Simulation summary

Crystal & Symmetry & Case & Theory & Remark & E$_{surf}$ [J/m^2] \\
\hline
cubic IrPtSi (110) surface & F$\bar{4}$3m, cubic & 11.9-Å-thick slab & HISS+SOC & doubtful: it includes the strain energy of another functional's geometry & 2.37 \\